We ran PBEsol on cobalt incorporated on the zinc sublattice in ilmenite-type ZnGeO3 in R-3, No. 148 (25% Co doping) and found that its total magnetic moment per cell is 3 Bohr magnetons and its largest atomic spin magnetic moment is 2.501 Bohr magnetons. When F substituting for O (site 2 of 3) in Cs2LiMnO4 in Cmc21 (1 in 16) is calculated with r2SCAN+rVV10, the total magnetic moment per cell is 9 Bohr magnetons and the largest atomic spin magnetic moment is 2.364 Bohr magnetons. When Cl substituting for O (6-fold site) in Ba3LaRu2O9 in P63/mmc (1 in 18) is calculated with r2SCAN+rVV10, the total magnetic moment per cell is 5 Bohr magnetons and the largest atomic spin magnetic moment is 0.797 Bohr magnetons. When a neutral yttrium vacancy in ZnYAsO in R-3m, No. 166 (cell size N_atoms = 32) is calculated with r2SCAN+D3(BJ) (remark: doubtful: the moment doesn't fit the electron count, so bands are partly filled on this k-mesh), the total magnetic moment per cell is 0.625 Bohr magnetons and the largest atomic spin magnetic moment is 0.045 Bohr magnetons.